chalcocyanite (copper(II) sulfate) was studied in PBE0, where its calculated band gap Eg equals 4.57 eV.
Within HSE06, defect chalcopyrite cadmium indium telluride (on the r2SCAN+rVV10 structure) is found to have a calculated band gap Eg of 1.67 eV. Experiment gives CdIn2Te4 (I-4) a band gap of 1.15 eV (293 K, indirect, unpolarized, optical absorption).